## intermetallic BaPt3Au2 (space group P6/mmm), (11-21) facet, BaPt2Au2 termination above Pt
r2SCAN meta-GGA results
electron work function: 4.16 eV